{"compound": "Ga3Sn2", "space_group": "R-3m", "method": "r²SCAN", "5p orbital population per Sn atom (occupied states)": 2.3, "occupied Sn 5p band center relative to the Fermi level [eV]": -3.05}